First-principles data

Al2Ga2Mn3, (100)-cut slab, thickness ≈ 8 Å, indices referred to the ordered cell by HSE06 => electronic density of states near the Fermi level (within about 0.2 eV) 0.381 states/eV per atom, degree of spin polarisation around EF -24.78 %, maximum local spin moment 3.865 μB
rhombohedral CoPt2Rh (space group #166) by LDA => electronic density of states near the Fermi level (within about 0.2 eV) 1.460 states/eV per atom, ⟨vF⟩ 3.360 10⁵ m/s, degree of spin polarisation around EF -7.36 %, maximum local spin moment 1.775 μB
monoclinic IrRhW (space group #11), (010) surface, 4.3 Å slab by HSE06 => electronic density of states near the Fermi level (within about 0.2 eV) 0.615 states/eV per atom
Ag4Au, (001)-cut slab, approximately 10 Å thick, {100} in cubic notation, with palladium replacing the outermost silver by mBEEF => electronic density of states near the Fermi level (within about 0.2 eV) 0.423 states/eV per atom